Calculated properties

Meep, on r²SCAN run on Ni2 O5 Sr3 (Immm, orthorhombic), gap: HSE06, wavelength: 450, period: 181, width: 54, height: 272 finished: wire-grid polarizer extinction ratio at 450 nm = 7.9 dB, wire-grid transmission for the passed polarisation at 450 nm = 70 %